Q: What does HSEsol give for Ag3Sn2Si3P6 in I-43m?
A: The energy of formation is -0.17 eV per atom.

Task: estimate the Boltzmann equation in PET-MAD, on a structure that the potential relaxed and DFT didn't result for Be6GeO8 in P-42m, No. 111 (temperature: 300).
Answer: mean lattice thermal conductivity at 300 K by the Boltzmann equation in a learned potential 64.44 W/(m K), lattice thermal conductivity in its best direction at 300 K by the Boltzmann equation in a learned potential 70.80 W/(m K), lattice thermal conductivity in its worst direction at 300 K by the Boltzmann equation in a learned potential 51.71 W/(m K), ratio of the best direction's lattice thermal conductivity to the worst's at 300 K by the Boltzmann equation in a learned potential 1.37, mean lattice thermal conductivity with one isotope of each element at 300 K by the Boltzmann equation in a learned potential 67.87 W/(m K) and mean width of the phonons, as a share of their frequency, at 300 K by the Boltzmann equation in a learned potential 0.31 %